TaTi2C3 in P-3m1 | MS2 | electronic DOS in a window of about ±0.2 eV centered on the Fermi energy 0.237 states/eV per atom